NaCa3SbO6 (R-3c) by PBEsol, quasi-harmonic to first order => mean linear thermal expansion at 300 K by PBEsol 12.0 10⁻⁶/K, mean linear thermal expansion from 300 to 1000 K by PBEsol 13.5 10⁻⁶/K, mean Grüneisen parameter at 300 K by PBEsol 1.26, thermal pressure coefficient at 300 K by PBEsol 3.29 MPa/K
Ba2Au3Ge5 (Ibam, no. 72) by PBEsol, quasi-harmonic to first order => mean linear thermal expansion at 300 K by PBEsol 17.1 10⁻⁶/K, mean linear thermal expansion from 300 to 1000 K by PBEsol 17.6 10⁻⁶/K, mean Grüneisen parameter at 300 K by PBEsol 2.02, thermal pressure coefficient at 300 K by PBEsol 3.71 MPa/K
Ga5Si11As4 (P-4m2, no. 115) by PBEsol, quasi-harmonic to first order => mean linear thermal expansion at 300 K by PBEsol 3.4 10⁻⁶/K, mean linear thermal expansion from 300 to 1000 K by PBEsol 4.3 10⁻⁶/K, mean Grüneisen parameter at 300 K by PBEsol 0.48, thermal pressure coefficient at 300 K by PBEsol 0.81 MPa/K
ZnAl2S4 (I-42m) by PBEsol, quasi-harmonic to first order => mean linear thermal expansion at 300 K by PBEsol 6.8 10⁻⁶/K, mean linear thermal expansion from 300 to 1000 K by PBEsol 7.8 10⁻⁶/K, mean Grüneisen parameter at 300 K by PBEsol 0.57
CuZn3 (Cmcm, no. 63) by PBEsol, quasi-harmonic to first order => mean linear thermal expansion at 300 K by PBEsol 21.0 10⁻⁶/K, mean Grüneisen parameter at 300 K by PBEsol 2.30
monoclinic aluminum orthoniobate (C2/m, no. 12) by PBEsol, quasi-harmonic to first order => mean linear thermal expansion at 300 K by PBEsol 3.6 10⁻⁶/K, mean linear thermal expansion from 300 to 1000 K by PBEsol 5.1 10⁻⁶/K, mean Grüneisen parameter at 300 K by PBEsol 0.78
Tm2Cd4Zn3 (C2/m, no. 12) by PBEsol, quasi-harmonic to first order => mean linear thermal expansion at 300 K by PBEsol 18.3 10⁻⁶/K, mean Grüneisen parameter at 300 K by PBEsol 1.92, thermal pressure coefficient at 300 K by PBEsol 4.06 MPa/K
Y3Tc (Pnma) by PBEsol, quasi-harmonic to first order => mean linear thermal expansion at 300 K by PBEsol 8.7 10⁻⁶/K, mean linear thermal expansion from 300 to 1000 K by PBEsol 9.1 10⁻⁶/K, mean Grüneisen parameter at 300 K by PBEsol 1.03, thermal pressure coefficient at 300 K by PBEsol 1.63 MPa/K
ScNb4GaSi3 (P-1, no. 2) by PBEsol, quasi-harmonic to first order => mean linear thermal expansion at 300 K by PBEsol 7.0 10⁻⁶/K, mean linear thermal expansion from 300 to 1000 K by PBEsol 7.7 10⁻⁶/K, mean Grüneisen parameter at 300 K by PBEsol 1.55, thermal pressure coefficient at 300 K by PBEsol 3.52 MPa/K
ErZnGa (P63mc, no. 186) by PBEsol, quasi-harmonic to first order => mean linear thermal expansion at 300 K by PBEsol 13.1 10⁻⁶/K, mean linear thermal expansion from 300 to 1000 K by PBEsol 13.5 10⁻⁶/K, mean Grüneisen parameter at 300 K by PBEsol 1.56, thermal pressure coefficient at 300 K by PBEsol 3.31 MPa/K
Y2Au2Sn (P42/mnm, no. 136) by PBEsol, quasi-harmonic to first order => mean linear thermal expansion at 300 K by PBEsol 14.8 10⁻⁶/K, mean linear thermal expansion from 300 to 1000 K by PBEsol 15.1 10⁻⁶/K, mean Grüneisen parameter at 300 K by PBEsol 2.18, thermal pressure coefficient at 300 K by PBEsol 3.94 MPa/K
PrPdIn5 (P4/mmm, no. 123) by PBEsol, quasi-harmonic to first order => mean linear thermal expansion at 300 K by PBEsol 15.1 10⁻⁶/K, mean linear thermal expansion from 300 to 1000 K by PBEsol 15.5 10⁻⁶/K, mean Grüneisen parameter at 300 K by PBEsol 1.83, thermal pressure coefficient at 300 K by PBEsol 3.16 MPa/K
Cu6P2S (P-3m1, no. 164) by PBEsol, quasi-harmonic to first order => mean linear thermal expansion at 300 K by PBEsol 20.4 10⁻⁶/K, mean Grüneisen parameter at 300 K by PBEsol 2.61, thermal pressure coefficient at 300 K by PBEsol 7.54 MPa/K
xenotime-type lutetium(III) phosphate by PBEsol, quasi-harmonic to first order => mean linear thermal expansion at 300 K by PBEsol 4.3 10⁻⁶/K, mean linear thermal expansion from 300 to 1000 K by PBEsol 5.4 10⁻⁶/K, mean Grüneisen parameter at 300 K by PBEsol 0.79 [measured: linear thermal expansion coefficient 6.44 10⁻⁶/K (zircon, 298 to 1273 K, average over axes, high-temperature XRD)]
NaMgHgBi (F-43m, no. 216) by PBEsol, quasi-harmonic to first order => mean linear thermal expansion at 300 K by PBEsol 27.7 10⁻⁶/K, mean Grüneisen parameter at 300 K by PBEsol 1.85, thermal pressure coefficient at 300 K by PBEsol 3.05 MPa/K
ScNbGaC (P63mc, no. 186) by PBEsol, quasi-harmonic to first order => mean linear thermal expansion at 300 K by PBEsol 7.3 10⁻⁶/K, mean linear thermal expansion from 300 to 1000 K by PBEsol 8.1 10⁻⁶/K, mean Grüneisen parameter at 300 K by PBEsol 1.30